{"compound": "alpha-Ga₂O₃", "system": "Zn-on-Ga substitution (ZnGa), charge state +1, 2 unpaired electrons", "method": "DFT (r2SCAN)", "remark": "sensitive to a small gap between the defect's levels", "spring constant along the Zn–O axis for each of the 3 nearest O atoms [eV/Å²]": 5.1, "k_stretch(Zn–O) for the 4th–6th nearest O [eV/Å²]": 1.8}